transition-state theory on HSE06-D3(BJ)//r2SCAN+rVV10 run on 2×1 reconstruction of the clean Si(001) surface, reaction SiH2Cl2(g) → SiHCl2* + H* (dissociative adsorption) at the two atoms of one dimer (bare Si and bare Si), 2.36 nm² cell (remark: r2SCAN+rVV10 missed its lab check on barriers) finished: log10 of the reaction rate per free site in s⁻¹ from the gas at 1 Torr and 400 °C = 3.6, log10 of the reaction rate per free site in s⁻¹ from the gas at 1 Torr and 600 °C = 3.1, log10 of the reaction rate per free site in s⁻¹ from the gas at 1 Torr and 800 °C = 2.9, log10 of the reaction rate per free site in s⁻¹ from the gas at 1 Torr and 1000 °C = 2.7, log10(k/s⁻¹) from the adsorbed state at 400 °C = 11.0, log10(k/s⁻¹) from the adsorbed state at 600 °C = 11.3
transition-state theory on HSE06-D3(BJ)//r2SCAN+rVV10 with a CCSD(T) cluster correction run on amorphous SiO2 surface with a coverage of 4.1 OH/nm², etch step (*O)SiF3 + PF3(g) → *OPF2 + SiF4(g) (PF3 breaking the last Si-O back bond; once the site has reacted with 2 HF), at the Si that starts bonded to F at 1.56, F at 1.57, F at 1.57 and O at 1.60 Å, whose 1.60 Å bond breaks, 1.45 nm² cell (remark: r2SCAN+rVV10 missed its lab check on barriers; a higher saddle may lie on the way; one patch of a glass that a learned potential made; one site of one small amorphous model; the surface is metastable, as it has a lower form) finished: log10 of the reaction rate per free site in s⁻¹ from the gas phase at 1 Torr and 25 °C = -28.5, log10 of the reaction rate per free site in s⁻¹ from the gas phase at 1 Torr and 250 °C = -16.0, log10 of the reaction rate per free site in s⁻¹ from the gas phase at 1 Torr and 600 °C = -9.2, log10(k/s⁻¹) for barrier crossing from the adsorbed state at 25 °C = -21.8, log10(k/s⁻¹) for barrier crossing from the adsorbed state at 250 °C = -7.5, log10(k/s⁻¹) for barrier crossing from the adsorbed state at 600 °C = 0.1